Simulation summary

[r²SCAN+rVV10] monoclinic TiTe3 (titanium tritelluride) [P21/m], (10-2) facet: surface energy γ = 0.3 J/m²
[r²SCAN+rVV10] monoclinic P2Se5 (diphosphorus pentaselenide) [P21/c], (13-2) facet: surface energy γ = 0.2 J/m²